delafossite copper gallium oxide
functional: r²SCAN
rms displacement along one axis (O, 0 K): 4.9 pm
rms displacement along one axis (O, 300 K): 6.9 pm
rms displacement along one axis (Cu, 0 K): 4.7 pm
rms displacement along one axis (Cu, 300 K): 9.9 pm
rms displacement along one axis (Ga, 0 K): 3.5 pm
rms displacement along one axis (Ga, 300 K): 6.3 pm

chalcopyrite Ga2AsP (I-42d)
functional: r²SCAN
rms displacement along one axis (P, 0 K): 4.7 pm
rms displacement along one axis (P, 300 K): 8.0 pm
rms displacement along one axis (Ga, 0 K): 4.2 pm
rms displacement along one axis (Ga, 300 K): 8.6 pm
rms displacement along one axis (As, 0 K): 3.9 pm
rms displacement along one axis (As, 300 K): 8.0 pm

ZnSiAsP (I212121)
functional: r²SCAN
rms displacement along one axis (Si, 0 K): 4.7 pm
rms displacement along one axis (Si, 300 K): 7.8 pm
rms displacement along one axis (P, 0 K): 4.7 pm
rms displacement along one axis (P, 300 K): 7.9 pm
rms displacement along one axis (Zn, 0 K): 4.6 pm
rms displacement along one axis (Zn, 300 K): 9.5 pm

NiAs-type barium oxide
functional: r²SCAN
rms displacement along one axis (O, 0 K): 7.1 pm
rms displacement along one axis (O, 300 K): 12.1 pm
rms displacement along one axis (Ba, 0 K): 3.8 pm
rms displacement along one axis (Ba, 300 K): 9.5 pm

schafarzikite-type MgSb2O4
functional: r²SCAN
rms displacement along one axis (O, 0 K): 6.0 pm
rms displacement along one axis (O, 300 K): 10.4 pm
rms displacement along one axis (Mg, 0 K): 5.0 pm
rms displacement along one axis (Mg, 300 K): 8.4 pm
rms displacement along one axis (Sb, 0 K): 3.6 pm
rms displacement along one axis (Sb, 300 K): 8.9 pm

Ga4GeSb2Se (I-42m)
functional: r²SCAN
rms displacement along one axis (Sb, 0 K): 3.8 pm
rms displacement along one axis (Sb, 300 K): 9.6 pm

AgZn2AlTe4 (I-42m)
functional: r²SCAN
rms displacement along one axis (Te, 0 K): 4.0 pm
rms displacement along one axis (Te, 300 K): 11.0 pm

Ba2(BO3)I (P-3m1)
functional: r²SCAN
rms displacement along one axis (B, 0 K): 5.5 pm
rms displacement along one axis (B, 300 K): 9.4 pm
rms displacement along one axis (O, 0 K): 6.4 pm
rms displacement along one axis (O, 300 K): 11.3 pm
rms displacement along one axis (I, 0 K): 4.7 pm
rms displacement along one axis (I, 300 K): 13.1 pm

MgCdTeSe (R3m)
functional: r²SCAN
rms displacement along one axis (Mg, 0 K): 6.3 pm
rms displacement along one axis (Mg, 300 K): 13.8 pm
rms displacement along one axis (Se, 0 K): 4.7 pm
rms displacement along one axis (Se, 300 K): 12.8 pm
rms displacement along one axis (Cd, 0 K): 4.8 pm
rms displacement along one axis (Cd, 300 K): 15.8 pm

BaErCuSe3 (Cmcm)
functional: r²SCAN
rms displacement along one axis (Er, 0 K): 3.5 pm
rms displacement along one axis (Er, 300 K): 9.0 pm

Pr2(C2O4)(HPO3)2·4H2O (P-1)
functional: r²SCAN
remark: The zero-point shift is larger than 1.5 eV, far beyond any that we have tested, so it's doubtful; By 300 K the gap moves by over half of itself, which is too much for a theory of second order
rms displacement along one axis (P, 0 K): 4.7 pm
rms displacement along one axis (P, 300 K): 10.2 pm
rms displacement along one axis (Pr, 0 K): 3.4 pm
rms displacement along one axis (Pr, 300 K): 9.0 pm

BST50 (I4mm)
functional: r²SCAN
rms displacement along one axis (O, 0 K): 5.9 pm
rms displacement along one axis (O, 300 K): 8.4 pm
rms displacement along one axis (Ti, 0 K): 3.9 pm
rms displacement along one axis (Ti, 300 K): 6.7 pm
rms displacement along one axis (Sr, 0 K): 4.3 pm
rms displacement along one axis (Sr, 300 K): 9.1 pm

β-yttrium disilicate (C2/m)
functional: r²SCAN
rms displacement along one axis (O, 0 K): 5.9 pm
rms displacement along one axis (O, 300 K): 9.6 pm
rms displacement along one axis (Si, 0 K): 4.0 pm
rms displacement along one axis (Si, 300 K): 6.7 pm
rms displacement along one axis (Y, 0 K): 3.6 pm
rms displacement along one axis (Y, 300 K): 7.1 pm

MgZnO2 (Pmc21)
functional: r²SCAN
rms displacement along one axis (O, 0 K): 5.4 pm
rms displacement along one axis (O, 300 K): 7.9 pm
rms displacement along one axis (Mg, 0 K): 5.0 pm
rms displacement along one axis (Mg, 300 K): 7.8 pm
rms displacement along one axis (Zn, 0 K): 4.2 pm
rms displacement along one axis (Zn, 300 K): 8.1 pm

beryllium bromide (Ibam)
functional: r²SCAN
rms displacement along one axis (Be, 0 K): 7.5 pm
rms displacement along one axis (Be, 300 K): 16.7 pm
rms displacement along one axis (Br, 0 K): 5.4 pm
rms displacement along one axis (Br, 300 K): 17.7 pm

Mg2TeS (I-42d)
functional: r²SCAN
rms displacement along one axis (Mg, 0 K): 6.1 pm
rms displacement along one axis (Mg, 300 K): 12.3 pm
rms displacement along one axis (S, 0 K): 5.5 pm
rms displacement along one axis (S, 300 K): 11.0 pm
rms displacement along one axis (Te, 0 K): 4.3 pm
rms displacement along one axis (Te, 300 K): 11.7 pm

calcite-type gallium borate
functional: r²SCAN
rms displacement along one axis (B, 0 K): 4.9 pm
rms displacement along one axis (B, 300 K): 6.1 pm
rms displacement along one axis (O, 0 K): 4.9 pm
rms displacement along one axis (O, 300 K): 6.4 pm
rms displacement along one axis (Ga, 0 K): 3.5 pm
rms displacement along one axis (Ga, 300 K): 5.6 pm

wurtzite zinc telluride
functional: r²SCAN
rms displacement along one axis (Zn, 0 K): 5.0 pm
rms displacement along one axis (Zn, 300 K): 12.5 pm
rms displacement along one axis (Te, 0 K): 3.9 pm
rms displacement along one axis (Te, 300 K): 10.7 pm

monoclinic Y2O3 (C2/m)
functional: r²SCAN
rms displacement along one axis (O, 0 K): 5.7 pm
rms displacement along one axis (O, 300 K): 8.2 pm
rms displacement along one axis (Y, 0 K): 3.5 pm
rms displacement along one axis (Y, 300 K): 6.8 pm

ilmenite-type ZnGeO3 (R-3)
functional: r²SCAN
rms displacement along one axis (O, 0 K): 5.1 pm
rms displacement along one axis (O, 300 K): 7.0 pm
rms displacement along one axis (Zn, 0 K): 4.1 pm
rms displacement along one axis (Zn, 300 K): 7.6 pm
rms displacement along one axis (Ge, 0 K): 3.3 pm
rms displacement along one axis (Ge, 300 K): 5.9 pm

hexagonal gallium telluride
functional: r²SCAN
rms displacement along one axis (Ga, 0 K): 4.7 pm
rms displacement along one axis (Ga, 300 K): 12.5 pm
rms displacement along one axis (Te, 0 K): 4.1 pm
rms displacement along one axis (Te, 300 K): 12.0 pm

Pr2Be2GeO7 (P-421m)
functional: r²SCAN
rms displacement along one axis (Pr, 0 K): 3.1 pm
rms displacement along one axis (Pr, 300 K): 6.5 pm

PbSbO2I (Cmcm)
functional: r²SCAN
rms displacement along one axis (Pb, 0 K): 3.8 pm
rms displacement along one axis (Pb, 300 K): 11.5 pm

cubic boron phosphide
functional: r²SCAN
rms displacement along one axis (B, 0 K): 5.1 pm
rms displacement along one axis (B, 300 K): 6.0 pm
rms displacement along one axis (P, 0 K): 3.9 pm
rms displacement along one axis (P, 300 K): 5.2 pm